First-principles data

Calculations on the band of the Si-O stretch of O bonded to Hf and Si (one mode per cell) at the reacting site after the step O-H* + Hf(MeCp)2Me(OMe) → O-Hf(MeCp)2Me* + MeOH on Q³ α-cristobalite SiO₂(101) surface (4.9 SiOH nm⁻²) (supercell cross-section 1.6 nm²) with DFT-PBEsol (remark: such values missed their lab check in r2SCAN+rVV10; the product may have lower forms) yield an ω_harm of 1008 cm^-1.